Simulation summary

formula; space group; system; theory; ΔE_sub [eV]
TiMo11; C2/m; Hf substituting for Mo (site 4 of 5), 1 in 33; MACE-MPA-0 (machine-learned potential); 0.1